Calculations on the reaction HCl(g) → Cl(surface) + 1/2 H2(g) on Si(111)(2×2) + 1.3 Cl/nm², adsorbed on the bare adatom–rest-atom surface (1.53 nm² surface cell) with rev-vdW-DF2//r2SCAN+rVV10 (remark: r2SCAN+rVV10 missed its lab check on metals) yield a coverage-averaged reaction energy, 0 → this coverage of -1.65 eV.

With r²SCAN, we obtain for an In atom (bonded to 6 O; 3.78 Å from the defect) at an O vacancy (charge 0; the missing O was bonded to 1 Ga and 3 Zn; nearest metals Ga at 1.6 Å, Zn at 1.7 Å, Zn at 1.9 Å, Zn at 2.4 Å and Zn at 3.4 Å) in amorphous indium gallium zinc oxide with an atomic ratio of In:Ga:Zn = 2:1:3 (remark: such values missed their lab check, which had only other elements; a learned potential made the glass) a ¹¹⁵In NQCC (C_Q) of -324 MHz and a η_Q of 0.79.

Calculations on hafnium on the gallium site (HfGa) in Ga1 P1 (in the q = +1 charge state) with PBEsol (partly with r2SCAN force constants) + T-matrix (remark: not checked against measurements; the defect's scattering is probably a little low; a charged defect's resonance can depend on the cell's size; from a small supercell, whose images affect the defect strongly) yield a lowest resonant phonon-scattering frequency, sharp or broad, from the scattering phase shifts of 1.9 THz.

Calculations on N on O's site next to Si on Y's site in cubic Y2O3 [Ia-3] (charge 0, on the Y site with 6 O at 2.25 to 2.33 Å, atom: Si with 3 O at 1.72 to 1.73 Å and 1 N at 1.74 Å, part of the defect) with r²SCAN yield a ground-state q_Bader(Si) of 3.09 e.

Calculations on a C atom (in C2H3O2; bonded to 2 O and C) of the adsorbed product of the step OH* + AcOH → OAc* + H2O on hydroxylated wz-ZnO(0001) (5.6 μ-OH nm⁻²) (θ = 0.92 nm⁻²) with HSE06 ΔSCF on r2SCAN+rVV10 geometries (remark: the slab has an unscreened polarization field; the slab's own field lowers the top's lines by roughly 0.2 eV against the substrate's; the product may have lower forms; less sure, as electrons probably drifted into a level that the hole pulls down) yield a C 1s binding energy (referenced to the vacuum level of the adsorbate-free surface, calibrated to one measured line) of 292.12 eV.

Calculations on the reaction O-Zr(OMe)3* + H2O → O-Zr(OH)(OMe)2* + MeOH (co-reactant's ligand exchange; following O-H* + Zr(OMe)4 → O-Zr(OMe)3* + MeOH; the grafted Zr is bonded to two O of the surface) on hydroxylated monoclinic ZrO₂(-111), with 4.5 bridging OH per nm² (1.33 nm² supercell) with r2SCAN+rVV10 (remark: this method missed its lab check on barriers; a higher saddle may lie on the way; the barrier may be largely the molecule's release from another site) yield a forward barrier from the adsorbed state of 0.87 eV, a TS energy relative to isolated reactants of -0.28 eV, a reverse barrier from the adsorbed products of 0.32 eV and a largest energy rise from any state to any later state along the reaction coordinate, including product desorption of 1.30 eV.

Calculations on the fluorinated anatase TiO₂ (001) surface (4.7 terminal F/nm²) with 3.1 HF/nm² adsorbed (1.28 nm² surface cell) with r2SCAN+rVV10 (remark: a rebuilt layer, which a real surface needn't reach) yield a mean net atomic charge (Bader) of added F with 2 Ti neighbors of -0.72 e and a mean F-Ti bond distance for added F coordinated to 2 Ti of 1.963 Å.

Calculations on sodium- and scandium-codoped wurtzite ZnO, with 8.33% and 8.33% of cation sites occupied, respectively (0 GPa, Zn₄₀Na₄Sc₄O₄₈ quasirandom supercell, single configuration) with r²SCAN (remark: not checked against measurements) yield a longitudinal acoustic velocity along c (open circuit) of 6.00 km s⁻¹.

Calculations on the recoil ejection of Cl from the surface of chlorinated monoclinic HfO2(-111), with 2.3 terminal Cl and 6.9 bridging Cl per nm² (kick 50° from the outward normal at a random open azimuth to the Cl atom, which has 1 Cl-Hf bond to the surface and is outermost, 1.31 nm² cell at 0 K) with r2SCAN molecular dynamics (remark: not checked against measurements; a weaker kick sends it skimming sideways, and might free it in the end) yield a threshold recoil energy E_th of 8.92 eV and a recoil threshold energy normalised by the frozen-atom removal energy of 1.69.

Calculations on an In atom (bonded to 6 O; 2.85 Å from the defect) at interstitial H (charge +1; as a hydroxyl; nearest metals Zn at 2.4 Å, In at 2.6 Å, Zn at 2.8 Å, In at 2.9 Å and In at 2.9 Å) in amorphous In-Zn-O with In:Zn = 2:1 with r²SCAN (remark: such values missed their lab check, which had only other elements; a learned potential made the glass) yield a ¹¹⁵In NQCC (C_Q) of -276 MHz and a η_Q of 0.23.

Calculations on the band of the Si-O stretch of O bonded to Hf and Si (mixed with the bend of OH bonded to Si; motion of the slab's own bonds; the lower in wavenumber of 2 such; 2 modes per cell) at the reacting site after the step O-H* + O-Hf(NEtMe)3* → (O)2Hf(NEtMe)2* + HNEtMe (earlier: Hf(NEtMe)4 binds at O-H and loses NEtMe as HNEtMe) on amorphous SiO₂ with 4.1 OH/nm² (cell area 1.5 nm²) with rev-vdW-DF2 (remark: one small patch, and a learned potential made the glass; the product may have lower forms) yield a mean length of the bonds involved in the stretch of 1.623 Å.

Calculations on Zn2SnO4 (P4122) with Ti on 12.5% of the Sn sites (1.5×10²¹ cm⁻³) (periodic array of neutral dopants, at the undoped r2SCAN lattice, no spin-orbit coupling) with r²SCAN (remark: not checked against measurements) yield a mean energy of the lowest Ti d level in the conduction band above the valence band edge of 3.50 eV, a lower edge of the lowest Ti d band in the conduction band relative to the VBM of 3.30 eV, an upper edge of the lowest Ti d resonance inside the conduction band, referenced to the VBM of 3.84 eV, a filling of the lowest Ti d level in the conduction band of 0.0 % and a PDOS weight on Ti of the lowest Ti-d conduction-band level of 78 %.

Calculations on gaseous WO2Me (name: methyldioxotungsten) with G0W0@ωB97X-D3(BJ)//ωB97X-D3(BJ) (remark: not checked against measurements) yield a binding energy of occupied level 7 counted down from the HOMO, degenerate levels counted once of 13.7 eV, a binding energy of occupied level 8 counted down from the HOMO, degenerate levels counted once of 14.2 eV, a binding energy of occupied level 9 counted down from the HOMO, degenerate levels counted once of 15.2 eV, a binding energy of occupied level 10 counted down from the HOMO, degenerate levels counted once of 22.9 eV and a binding energy of occupied level 11 counted down from the HOMO, degenerate levels counted once of 28.2 eV.

With r2SCAN+rVV10, we obtain for HfO₂ in the antipolar Pbca structure, dual-substituted on the cation sublattice with 6.25% Sc and 6.25% V (0 GPa, Hf₂₈Sc₂V₂O₆₄ quasirandom supercell, single configuration) an effective coordination number around Sc of 6.8, an average bond distance of Sc to its bonded neighbors of 2.158 Å, an effective coordination number around Hf of 6.8, an average bond distance of Hf to its bonded neighbors of 2.128 Å, an effective coordination number around V of 5.9 and an average bond distance of V to its bonded neighbors of 1.945 Å.

Calculations on a defect pair of nitrogen on the oxygen site and an oxygen vacancy (NO–VO) in rhombohedral perovskite LaAlO₃ (in the q = +3 charge state) with r²SCAN yield a Bader charge on a single O atom at 3.5 Å from the defect centre of -1.56 e, a Bader charge on a single La atom at 3.6 Å from the defect centre of 2.15 e, a Bader charge on a single O atom at 3.7 Å from the defect centre of -1.56 e and a Bader charge on a single O atom at 4.8 Å from the defect centre of -1.57 e.

Calculations on a Ga atom (neighbours O at 1.81, 1.84 and 1.85 Å; H at 1.61 Å; nearest metal Zn at 2.95 Å; 1.61 Å from the defect) at an O vacancy holding one H (charge +1; as H on metal; the missing O was bonded to 1 Ga and 3 Zn; nearest metals Zn at 1.9 Å, Ga at 2.0 Å, Zn at 2.0 Å, Zn at 2.4 Å and Zn at 3.1 Å) in amorphous Ga-Zn-O with Ga:Zn = 1:5 with LAK ΔSCF on r2SCAN geometries (remark: not checked against measurements; a learned potential made the glass; without the cell's charged background, about 0.2 eV higher per unit of positive charge) yield a XPS chemical shift ΔE_b of the Ga 2p level relative to its mean in the defect-free film of -0.52 eV.